First-principles data

* Ca-Mg-Au-Sn compound CaMgAu₄Sn₂ [R3̄m, No. 166]: r²SCAN DOS at EF with SOC 0.31 per eV per atom
* Pd-Cu-Au compound Pd₃Cu₄Au₂ [C2/m, No. 12]: r²SCAN DOS at EF with SOC 0.27 per eV per atom
* Mg6IrPt5 [Cmmm]: r²SCAN DOS at EF with SOC 0.25 per eV per atom, cohesive energy per atom with spin-orbit coupling (SOC) 4.31 eV/atom
* Ba-Mg-Hg-Bi compound BaMgHgBi₂ [P3m1, No. 156]: r2SCAN+rVV10 DOS at EF with SOC 0.05 per eV per atom
* ordered W₀.₅Mo₀.₅B [Pmc2₁, No. 26]: r²SCAN DOS at EF with SOC 0.46 per eV per atom
* CoTe [P4/nmm]: r2SCAN+rVV10 DOS at EF with SOC 0.69 per eV per atom
* L21 Rh₂FeSn: r²SCAN DOS at EF with SOC 0.51 per eV per atom
* Sc5Si2Te [I4/mcm]: r²SCAN DOS at EF with SOC 0.75 per eV per atom
* Sc-Hf-Fe compound ScHfFe₄ [F4̄3m, No. 216]: r²SCAN DOS at EF with SOC 0.35 per eV per atom, cohesive energy per atom with spin-orbit coupling (SOC) 4.97 eV/atom
* Sc-Mg-Hf compound Sc₃MgHf [P2₁/m, No. 11]: r²SCAN DOS at EF with SOC 1.02 per eV per atom, cohesive energy per atom with spin-orbit coupling (SOC) 3.91 eV/atom
* Y4C2Te [Cmcm]: r²SCAN DOS at EF with SOC 0.35 per eV per atom
* Ca-Hf-Bi compound CaHfBi [P4/nmm, No. 129]: r2SCAN+rVV10 DOS at EF with SOC 0.29 per eV per atom